formula, system, method, remark, result
In-Ga-O in the amorphous phase (In:Ga at. ratio 2:1), "O atom (bonded to 3 In and 1 Ga; 3.07 Å from the defect) at an O vacancy (charge 0; the missing O was bonded to 1 In and 2 Ga; nearest metals Ga at 2.0 Å, In at 2.1 Å, Ga at 2.3 Å, In at 2.4 Å and In at 3.2 Å)", LAK on r2SCAN geometries, such values missed their lab check; a learned potential made the glass, nuclear quadrupole coupling constant C_Q of ¹⁷O 2.17 MHz
amorphous form of InGaZnO4, "O atom (bonded to 1 In, 1 Ga and 2 Zn; 3.81 Å from the defect) at interstitial H (charge -1; as a hydroxyl; nearest metals Zn at 2.5 Å, Ga at 2.6 Å, Ga at 2.6 Å, Zn at 2.7 Å and In at 3.0 Å)", LAK on r2SCAN geometries, "such values missed their lab check; a learned potential made the glass; it may ionize in a larger cell; metals trap two of the electrons, and in HSE06 such forms are almost never as stable as charge +1; includes a lasting rearrangement of the glass", nuclear quadrupole coupling constant C_Q of ¹⁷O 2.37 MHz
amorphous indium gallium zinc oxide with an atomic ratio of In:Ga:Zn = 2:1:1, "O atom (bonded to 2 In and 1 Ga; 2.93 Å from the defect) at interstitial H (charge -1; as H on metal; nearest metals Ga at 1.7 Å, Ga at 1.7 Å, Ga at 2.8 Å, Ga at 3.1 Å and Zn at 3.3 Å)", LAK on r2SCAN geometries, such values missed their lab check; a learned potential made the glass; usually not the lowest form at this charge, nuclear quadrupole coupling constant C_Q of ¹⁷O 5.15 MHz
In-Zn-O in the amorphous phase (In:Zn at. ratio 1:5), "O atom (bonded to 4 Zn; 3.64 Å from the defect) at interstitial H (charge -1; as H on metal; nearest metals Zn at 1.6 Å, Zn at 1.9 Å, Zn at 2.4 Å, Zn at 2.4 Å and Zn at 2.9 Å)", r2SCAN meta-GGA, such values missed their lab check; a learned potential made the glass; usually not the lowest form at this charge, nuclear quadrupole coupling constant C_Q of ¹⁷O 3.31 MHz; asymmetry parameter η of the electric field gradient tensor 0.34
In-Zn-O in the amorphous phase (In:Zn at. ratio 1:3), "O atom (bonded to 4 Zn; 3.26 Å from the defect) at an O vacancy (charge 0; the missing O was bonded to 1 In and 3 Zn; nearest metals Zn at 1.8 Å, Zn at 1.8 Å, Zn at 1.8 Å, In at 2.2 Å and Zn at 3.1 Å)", r2SCAN meta-GGA, such values missed their lab check; a learned potential made the glass; includes a lasting rearrangement of the glass, nuclear quadrupole coupling constant C_Q of ¹⁷O -2.33 MHz; asymmetry parameter η of the electric field gradient tensor 0.26
amorphous indium gallium zinc oxide with an atomic ratio of In:Ga:Zn = 1:1:2, "O atom (bonded to 2 In and 1 Zn; 3.10 Å from the defect) at an O vacancy holding one H (charge -1; as H on metal; the missing O was bonded to 1 Ga and 2 Zn; nearest metals Zn at 1.6 Å, Zn at 1.9 Å, Ga at 2.0 Å, Zn at 2.9 Å and Ga at 3.3 Å)", HSE06 on r2SCAN geometries, "such values missed their lab check; a learned potential made the glass; it may ionize in a larger cell; metals trap two of the electrons, and in HSE06 such forms are almost never as stable as charge +1", nuclear quadrupole coupling constant C_Q of ¹⁷O 3.49 MHz
amorphous indium gallium zinc oxide with an atomic ratio of In:Ga:Zn = 2:1:3, "O atom (bonded to 1 In and 3 Zn; to 1 In, 1 Ga and 2 Zn without the defect; 3.84 Å from the defect) at an O vacancy (charge 0; the missing O was bonded to 1 In, 1 Ga and 2 Zn; nearest metals Zn at 1.7 Å, In at 1.7 Å, Ga at 2.0 Å, Zn at 2.4 Å and Zn at 3.5 Å)", HSE06 on r2SCAN geometries, "such values missed their lab check; a learned potential made the glass; it may ionize in a larger cell; includes a lasting rearrangement of the glass; the sign means little, as η is near 1", nuclear quadrupole coupling constant C_Q of ¹⁷O 1.54 MHz
amorphous form of In2O3, "O atom (bonded to 4 In; 3.25 Å from the defect) at an O vacancy holding two H (charge 0; as two H on metals; the missing O was bonded to 4 In; nearest metals In at 2.0 Å, In at 2.2 Å, In at 2.3 Å, In at 2.6 Å and In at 3.7 Å)", LAK on r2SCAN geometries, "such values missed their lab check; a learned potential made the glass; the sign means little, as η is near 1", nuclear quadrupole coupling constant C_Q of ¹⁷O -1.83 MHz
amorphous indium gallium zinc oxide with an atomic ratio of In:Ga:Zn = 3:1:2, "O atom (bonded to 1 In, 1 Ga and 1 Zn; 3.19 Å from the defect) at an O vacancy holding one H (charge +1; as H on metal; the missing O was bonded to 3 In and 1 Ga; nearest metals In at 2.0 Å, In at 2.2 Å, In at 2.3 Å, Ga at 2.8 Å and Zn at 3.2 Å)", HSE06 on r2SCAN geometries, such values missed their lab check; a learned potential made the glass, nuclear quadrupole coupling constant C_Q of ¹⁷O 5.23 MHz
Ga-Zn-O in the amorphous phase (Ga:Zn at. ratio 2:1), "O atom (bonded to 2 Ga and 1 Zn; 3.85 Å from the defect) at an O vacancy holding two H (charge 0; as two H on metals; the missing O was bonded to 3 Ga; nearest metals Ga at 1.9 Å, Ga at 2.0 Å, Ga at 2.4 Å, Ga at 3.3 Å and Ga at 3.4 Å)", LAK on r2SCAN geometries, such values missed their lab check; a learned potential made the glass, nuclear quadrupole coupling constant C_Q of ¹⁷O 4.09 MHz
amorphous indium gallium zinc oxide with an atomic ratio of In:Ga:Zn = 2:2:1, "O atom (bonded to 3 In at 2.07 to 2.11 Å), quenched sample no. 6, free of defects", r2SCAN meta-GGA, such values missed their lab check; a learned potential made the glass, nuclear quadrupole coupling constant C_Q of ¹⁷O 5.18 MHz; asymmetry parameter η of the electric field gradient tensor 0.60
amorphous In-Ga-Zn oxide (In:Ga:Zn = 4:2:3), "O atom (bonded to 1 In, 1 Ga and 2 Zn at 1.91 to 2.33 Å), defect-free, quenched sample 4", r2SCAN with semicore states, "such values missed their lab check; a learned potential made the glass; the sign means little, as η is near 1", nuclear quadrupole coupling constant C_Q of ¹⁷O -2.32 MHz
amorphous indium gallium zinc oxide with an atomic ratio of In:Ga:Zn = 2:3:1, "O atom (bonded to 2 In and 2 Zn; 3.78 Å from the defect) at an O vacancy (charge 0; the missing O was bonded to 2 In, 1 Ga and 1 Zn; nearest metals Ga at 1.6 Å, In at 1.7 Å, Zn at 2.1 Å, In at 2.5 Å and In at 3.5 Å)", LAK on r2SCAN geometries, such values missed their lab check; a learned potential made the glass, nuclear quadrupole coupling constant C_Q of ¹⁷O -1.65 MHz
amorphous indium gallium zinc oxide with an atomic ratio of In:Ga:Zn = 1:1:4, "O atom (bonded to 1 In and 3 Zn; 3.73 Å from the defect) at interstitial H (charge +1; as a hydroxyl; nearest metals In at 2.5 Å, Zn at 2.5 Å, Zn at 2.5 Å, Zn at 2.7 Å and In at 2.8 Å)", HSE06 on r2SCAN geometries, such values missed their lab check; a learned potential made the glass; includes a lasting rearrangement of the glass, nuclear quadrupole coupling constant C_Q of ¹⁷O 3.06 MHz
amorphous indium gallium zinc oxide with an atomic ratio of In:Ga:Zn = 1:3:2, "O atom (bonded to 2 Ga and 1 Zn at 1.85 to 1.88 Å), quenched sample no. 4, free of defects", r2SCAN with semicore states, such values missed their lab check; a learned potential made the glass, nuclear quadrupole coupling constant C_Q of ¹⁷O 5.98 MHz
amorphous indium gallium zinc oxide with an atomic ratio of In:Ga:Zn = 3:2:1, "O atom (bonded to 1 In, 2 Ga and 1 Zn; to 2 Ga and 1 Zn without the defect; 2.78 Å from the defect) at interstitial H (charge -1; as a hydroxyl; nearest metals Ga at 2.4 Å, Zn at 2.6 Å, In at 2.7 Å, Ga at 2.8 Å and In at 2.9 Å)", LAK on r2SCAN geometries, "such values missed their lab check; a learned potential made the glass; it may ionize in a larger cell; metals trap two of the electrons, and in HSE06 such forms are almost never as stable as charge +1; the sign means little, as η is near 1", nuclear quadrupole coupling constant C_Q of ¹⁷O 2.75 MHz